Simulation summary

interstitial O near the interface of SiO2 on the polar faces of GaN, 0.8 Å into the amorphous SiO2 from interface 1, the Ga face, (0001), of GaN against SiO2, bonded to 2 Ga + 1 Si at charge +1, bonded to 1 Ga + 1 Si at charge -2, Fermi level at the VBM of GaN, against O2 molecules by r2SCAN (remark: one site in one model; the defect moves or rebonds away from this site; not checked against measurements) => defect formation energy in charge state +1 0.00 eV, defect formation energy in charge state 0 -0.07 eV, defect formation energy in charge state -1 1.33 eV, defect formation energy in charge state -2 2.65 eV
CH2CH2I adsorbed on Ir(111) precovered with 11.6 F per nm², 1.03 nm² cell by r²SCAN+rVV10//rev-vdW-DF2 (remark: the same calculation in rev-vdW-DF2 missed its lab check on clean surfaces) => formation energy w.r.t. CH$_{4}$(g) + HI(g) + H$_{2}$(g) -0.91 eV, E$_{ads}$ − E$_{ads}$(clean surface), positive if weaker -1.24 eV
CH3CHI adsorbed on Ru(0001) precovered with 2.9 PF3 per nm², 1.02 nm² cell by RPBE//rev-vdW-DF2 (remark: the same calculation in rev-vdW-DF2 missed its lab check on clean surfaces; an adsorbed state may be short-lived) => formation energy w.r.t. CH$_{4}$(g) + HI(g) + H$_{2}$(g) 3.41 eV, E$_{ads}$ − E$_{ads}$(clean surface), positive if weaker 0.08 eV
interstitial O near the SiO$_{2}$/4H-SiC interfaces on both polar faces, 2.0 Å into the amorphous SiO2 from interface 2, the C face, (000-1), of 4H-SiC against SiO2, bonded to 1 O + 1 Si at charge 0, bonded to 2 Si at charge -2, Fermi level at the VBM of 4H-SiC, against O2 molecules by HISS (remark: one site in one model; its rebonding leaves an atom further out short of a bond; its depth differs with its charge; not checked against measurements) => defect formation energy in charge state -1 2.71 eV
interstitial H near the interfaces of the Si(001)/SiO$_{2}$/HfO$_{2}$ stack, 2.8 Å into the amorphous SiO2 from interface 3, the second interface of SiO2 with HfO2, bonded to 1 O at charge +1, bonded to 1 Si at charge -1, Fermi level at the VBM of Si, against H2 molecules by r2SCAN (remark: one site in one model; its depth differs with its charge; not checked against measurements) => defect formation energy in charge state -1 1.23 eV
PF adsorbed on Al-terminated NiAl(100) by r²SCAN+rVV10//rev-vdW-DF2 (remark: the same calculation in rev-vdW-DF2 missed its lab check; some starts fell apart, so it may be short-lived) => formation energy w.r.t. HF(g) + PH$_{3}$(g) + H$_{2}$(g) -2.45 eV
Ga-site Cu near the a-Al$_{2}$O$_{3}$/a-InGa$_{3}$Zn$_{2}$O$_{8}$ interface, 0.4 Å into the amorphous InGa3Zn2O8 from interface 1, at a site bonded to 4 O, Fermi level at the VBM of amorphous InGa3Zn2O8, against fcc Cu and α-Ga by r2SCAN (remark: one site in one model; includes a wider rearrangement of the stack; not checked against measurements) => defect formation energy in charge state +1 5.16 eV
Al(CH$_{3}$) adsorbate on the IrAl(110) slab with mixed Al–Ir termination and a pre-existing Al adlayer of 9.8 atoms/nm², 1.02 nm² cell by RPBE//rev-vdW-DF2 (remark: the same calculation in rev-vdW-DF2 missed its lab check on clean surfaces; an adsorbed state may be short-lived; the search may have missed a lower arrangement of the layer) => formation energy relative to Al(s), CH$_{4}$(g) and H$_{2}$(g) 0.03 eV, E$_{ads}$ − E$_{ads}$(clean surface), positive if weaker 1.02 eV
SiH2I adsorbed on Si-terminated Mo3Si(110) precovered with 3.7 N(CH3)2 per nm², 1.35 nm² cell by rev-vdW-DF2 (remark: this method missed its lab check on clean surfaces; the search may have missed a lower arrangement of the layer) => formation energy w.r.t. SiH$_{4}$(g) + HI(g) + H$_{2}$(g) -1.81 eV
SiH3SiH2SiH2 adsorbed on Si-terminated IrSi(011) (axes b < a < c) precovered with 2.5 CH2CHCH2 per nm², 1.57 nm² cell by RPBE//rev-vdW-DF2 (remark: the same calculation in rev-vdW-DF2 missed its lab check on clean surfaces; the layer rearranges into a higher form than its reference, and a lower one may exist; an adsorbate has partly split; an adsorbed state may be short-lived) => formation energy with SiH$_{4}$(g) and H$_{2}$(g) as reference states 0.50 eV, E$_{ads}$ − E$_{ads}$(clean surface), positive if weaker 1.46 eV
SiH3SiHSiH3 adsorbed on Ru/Si-terminated CsCl-type RuSi(110) precovered with 2.1 tmm per nm², 0.97 nm² cell, tmm: trimethylenemethane by r²SCAN+rVV10//rev-vdW-DF2 (remark: the same calculation in rev-vdW-DF2 missed its lab check on clean surfaces; the surface itself rearranges; a bond is so stretched that an adsorbate may be little more than its pieces; the layer rearranges into a higher form than its reference, and a lower one may exist) => formation energy with SiH$_{4}$(g) and H$_{2}$(g) as reference states -2.87 eV
interstitial O near the interface of SiO$_{2}$ on the polar faces of Al$_{0.25}$Ga$_{0.75}$N, 0.5 Å into the amorphous SiO2 from interface 2, the N face, (000-1), of Al0.25Ga0.75N against SiO2, bonded to 1 Ga + 1 Si at charge +2, bonded to 1 Ga + 1 Si at charge -2, Fermi level at the VBM of Al0.25Ga0.75N, against O2 molecules by HISS (remark: one site in one model; includes a wider rearrangement of the stack; the defect moves or rebonds away from this site; not converged with the cell's size; not checked against measurements) => defect formation energy in charge state +2 -1.87 eV